Computed values

Formula	System	Functional	Mean Bader charge (added Cl bonded to 1 C) [e]	Mean Cl-C bond length (added Cl bonded to 1 C) [Å]
diamond(100)-(2×1), with one H on each dimer atom, after replacing 7.9 H per nm² by Cl	cell area 1.01 nm²	r²SCAN+rVV10	-0.26	1.789